Calculated properties

r²SCAN+rVV10 gives C10H12CoNO7P (P-1) a monolayer thickness t (top to bottom atomic plane) of 19.77 Å, an interlayer d-spacing of the bulk of 20.14 Å and a shortest distance between atoms in adjacent layers of 1.58 Å.

r²SCAN+rVV10 predicts that ScPSe4 (P-1) has a monolayer thickness t (top to bottom atomic plane) of 5.19 Å, an interlayer d-spacing of the bulk of 6.91 Å and a shortest distance between atoms in adjacent layers of 3.62 Å.

r²SCAN+rVV10 predicts that ZrGeSe3S (Cmc2_1) has a monolayer thickness t (top to bottom atomic plane) of 6.98 Å, an interlayer d-spacing of the bulk of 7.45 Å and a shortest distance between atoms in adjacent layers of 3.73 Å.

r²SCAN+rVV10 predicts that C7H7CaNO6 (C2/c) has a monolayer thickness t (top to bottom atomic plane) of 6.31 Å, an interlayer d-spacing of the bulk of 3.46 Å and a shortest distance between atoms in adjacent layers of 1.74 Å.

r²SCAN+rVV10 gives YAsO3 (R-3) a monolayer thickness t (top to bottom atomic plane) of 4.70 Å, a lattice strain on going from bulk to free-standing monolayer of -0.7 %, an interlayer d-spacing of the bulk of 5.37 Å and a shortest distance between atoms in adjacent layers of 3.28 Å.

r²SCAN+rVV10 predicts that AgInP2Se6 (P-31c) has a monolayer thickness t (top to bottom atomic plane) of 3.53 Å, a lattice strain on going from bulk to free-standing monolayer of 0.0 %, an interlayer d-spacing of the bulk of 6.71 Å and a shortest distance between atoms in adjacent layers of 3.83 Å.

r²SCAN+rVV10 gives CuP4S3Br (P-1) a monolayer thickness t (top to bottom atomic plane) of 16.09 Å, an interlayer d-spacing of the bulk of 15.08 Å and a shortest distance between atoms in adjacent layers of 3.52 Å.

r²SCAN+rVV10 predicts that CaAgTeBr (R-3m) has a monolayer thickness t (top to bottom atomic plane) of 10.62 Å, a lattice strain on going from bulk to free-standing monolayer of -0.4 %, an interlayer d-spacing of the bulk of 13.44 Å and a shortest distance between atoms in adjacent layers of 3.89 Å.